Formula & Space group & Method & Product of resistivity and electron mean free path along the least favourable axis [×10⁻¹⁶ Ω m²] & Current spin polarisation P [%] \\
\hline
V8Mn & I4/mmm & DFT-r2SCAN & 7.48 & 16 \\